We ran r²SCAN on Os1 S1 Si1 [Pmn2₁, #31] and found that its ΔHf is -0.4 eV atom⁻¹.
We ran r²SCAN+rVV10, for the best-conducting or the mean polarisation on NbTe4 [P4/mcc] and found that its first plasmon energy Ep (best-conducting or mean polarisation) is 0.84 eV.
When As1 F6 Sb1 [Fdd2, #43] is calculated with GGA-PBEsol, the maximum thickness-shear electromechanical coupling coefficient k² is 48.7 %, the highest e31,f of a substrate-clamped film is 0.65 C/m2 and the maximum piezoelectric energy-harvesting FOM (e31,f)²/(ε_0ε_r) is 7.7 GPa.
When Tl2ZrCl6 [P21/c] is calculated with r²SCAN+rVV10 (remark: with a line 87% as strong at 157 cm⁻¹), the position of the strongest Raman peak between 120 and 400 cm⁻¹ is 333 cm⁻¹.
When Ba1 Si2 Zn2 [I4/mmm, #139] is calculated with r²SCAN, from the optical spectrum, the Drude plasma energy ħω_p is 3.90 eV.
When CdCl2-type NiI₂ [R3̄m, #166] is calculated with r²SCAN+rVV10, the cell volume per atom is 29 Å³ per atom.
We ran r²SCAN on Au1 N1 Ta2 [P6̄m2, #187] and found that its magnetic moment is 0.0 μB per atom.
We ran r²SCAN, averaged at 300 K on As2 Mn2 Zn1 [P2/m, #10] and found that its average effective mass of holes is 0.53 m₀.
We ran r²SCAN+rVV10 on Cd6 P2 Sb4 Sr3 [C2/m, #12] and found that its energy above the convex hull of competing phases is 19 meV/atom.
When Cd1 K1 Li1 S2 [I4̄m2, #119] is calculated with r²SCAN, the static k value is 12.
When Hg1 Si1 Te4 Zn1 [I4̄, #82] is calculated with r²SCAN+rVV10, the cell volume per atom is 31 Å³ per atom.
When CuBr-IV [P4/nmm] is calculated with r²SCAN+D4, the magnetic moment is 0.0 μB per atom.
We ran r²SCAN on BaCdSbH [Pmn21] and found that its ΔHf is -0.7 eV atom⁻¹.
When Be1 Ir1 Rh1 Si1 [F4̄3m, #216] is calculated with GGA-PBEsol, the intrinsic (phonon-limited) resistivity along the easy transport direction at 300 K is 10.81 μΩ·cm, the resistivity anisotropy ρ_max/ρ_min is 1.00, the phonon-limited electrical resistivity at 77 K from the Ziman formula is 1.50 μΩ·cm, the temperature coefficient of resistivity (TCR) due to electron-phonon scattering at 300 K is 0.391 % per K, the electron momentum relaxation time at 300 K (Drude model) is 19.4 fs and the ħω_p (PBEsol) is 4.83 eV.
We ran r²SCAN on B2 Co2 Mg1 [I4/mmm, #139] and found that its magnetic moment is 0.0 μB per atom.
We ran r²SCAN on marcasite RuP₂ and found that its bulk modulus (K) is 200 GPa, its shear modulus G is 153 GPa and its elastic modulus is 365 GPa.
When Sc1 Si3 Zr1 [Pmmn, #59] is calculated with r²SCAN, for the best-conducting or the mean polarisation, the first plasmon energy Ep (best-conducting or mean polarisation) is 17.55 eV.
We ran an optimally tuned hybrid (PBE-based, with a spin-orbit correction) on K2 Na2 S3 Se3 [P1, #1] and found that its calculated lowest direct band gap minus fundamental band gap from the optimally tuned hybrid is 0.12 eV.
When Ba1 Cs1 H3 [P4/mbm, #127] is calculated with DFT-LDA, the inverse absorption coefficient α⁻¹ at 30.4 nm from time-dependent density functional theory is 110.1 nm, the inverse absorption coefficient α⁻¹ at 58.4 nm from time-dependent density functional theory is 15.1 nm, the 30.4 nm reflectivity calculated with time-dependent DFT is 0.28 %, the 58.4 nm reflectivity calculated with time-dependent DFT is 4.0 % and the optical penetration depth at 30.4 nm divided by that at 58.4 nm is 7.3.
When Ge1 Hf1 Rh1 [Pnma, #62] is calculated with r²SCAN, the crystallographic density Dx is 11.99 g/cm3, the energy above the convex hull of competing phases is -83 meV/atom, the cohesive energy is 6.16 eV atom⁻¹ and the DOS at the Fermi level is 0.64 per eV per atom.
When NaAuSn [Pnma] is calculated with a learned potential, quasi-harmonic to first order, on a structure that the potential relaxed and DFT didn't, the average linear thermal expansion coefficient at 300 K (machine-learning potential) is 17.8 ppm/°C, the average Grüneisen parameter at 300 K from a machine-learning potential is 1.50, the MLIP-predicted isochoric thermal pressure coefficient at 300 K is 2.68 MPa/K, the a-axis CTE at 300 K (MLIP) is 29.9 ppm/°C, the αb (300 K, MLIP) is 19.4 ppm/°C and the thermal expansion coefficient along the c axis at 300 K from a machine-learned potential is 4.1 ppm/°C.
When Nb1 O4 Sb1 [C2/c, #15] is calculated with r²SCAN, the magnetic moment is 0.0 μB per atom.
We ran rev-vdW-DF2 on Bi2 In1 P1 Se3 [P3m1, #156] and found that its crystallographic density Dx is 6.71 g/cm3.
We ran r²SCAN+rVV10 on Bi1 Cl1 Te1 [P2₁/m, #11] and found that its cell volume per atom is 34 Å³ per atom.